Q: What does DFT (r2SCAN) give for Rh4Cu (R-3m, No. 166)?
A: The compression modulus is 254 GPa.

Q: What does DFT (r2SCAN) give for Sc6S5 (C2/m, No. 12)?
A: The compression modulus is 96 GPa.

Task: estimate the DFT (r2SCAN) result for vanadium monoselenide (P63/mmc, No. 194).
Answer: compression modulus 84 GPa

Q: What does r2SCAN+U give for Tl2Cu3(SeO3)6 (P-1)?
A: The compression modulus is 29 GPa.